r2SCAN gives a Nb atom occupying a Ti lattice site (Nb_{Ti}) in tetragonal Ti2Pt2GaSb (I-42d) (on 1 of 8 sublattice sites) a calculated largest Eg near the Fermi energy of 0.900 eV and a calculated occupied-unoccupied gap of 0.000 eV.